First-principles data

When a neutral hydrogen interstitial in tetragonal Ni14MnV in P4/mmm, No. 123 (32-atom cell, μi = μi(pure element)) is calculated with PBEsol, the energy of formation is -0.23 eV.
When a neutral hydrogen interstitial in tetragonal Au2SrBa4O8 in I4/mmm, No. 139 (60-atom cell, μi = μi(pure element)) is calculated with r2SCAN, the energy of formation is 1.72 eV.
We ran r2SCAN on a neutral vacancy on the antimony sublattice (site 2 of 3) in trigonal ordered InP0.5Sb0.5 in P3m1, No. 156 (36-atom cell, μi = μi(pure element)) (remark: doubtful: it includes the strain energy of another functional's geometry) and found that its energy of formation is 2.07 eV.
When a neutral vacancy on the gold sublattice in monoclinic Ag3Au in C2/m, No. 12 (silver-rich, 36 atoms/cell) is calculated with MACE-MPA-0 (machine-learned potential), the energy of formation is 0.73 eV.
When neutral interstitial indium in tetragonal In8AgCa2 in P4/mmm, No. 123 (44-atom cell, μi = μi(pure element)) is calculated with vdW-DF3-opt1 (remark: doubtful: it includes the strain energy of another functional's geometry), the energy of formation is 0.31 eV.
When a neutral S vacancy (next to 2 Ag and 2 Ti) in Ti3Ag3S8 in R-3m (28-atom cell, from the pure elements) is calculated with HSE06 (remark: doubtful: it includes the strain energy of another functional's geometry), the energy of formation is 0.73 eV.
When a neutral Hf vacancy (site 2 of 2) in Hf4NbC5 in C2/m (30-atom cell, from the pure elements) is calculated with HSE06 (remark: doubtful: it includes the strain energy of another functional's geometry), the energy of formation is 9.16 eV.
We ran r2SCAN on a neutral vacancy on the carbon sublattice in monoclinic Ti6C2NO3 in C2/m, No. 12 (36-atom cell, μi = μi(pure element)) and found that its energy of formation is 2.77 eV.
We ran r2SCAN on a neutral silver antisite on the scandium site in cubic GaAgSc2 in Fm-3m, No. 225 (32-atom cell, μi = μi(pure element)) and found that its energy of formation is 1.18 eV.
When a neutral oxygen interstitial in trigonal Ti10Si7 in P-31m, No. 162 (silicon-rich, 34 atoms/cell) is calculated with PBEsol, the energy of formation is -4.42 eV.
When a neutral vacancy on the molybdenum sublattice (site 1 of 2) in monoclinic Mo2WNbC2 in P21, No. 4 (24-atom cell, μi = μi(pure element)) is calculated with vdW-DF-C09 (remark: doubtful: it includes the strain energy of another functional's geometry), the energy of formation is 3.58 eV.
We ran PET-OMAD-S (machine-learned potential) on a neutral copper antisite on the yttrium site in tetragonal CuPt3Y2Ge4 in P-4m2, No. 115 (30-atom cell, μi = μi(pure element)) and found that its energy of formation is 4.26 eV.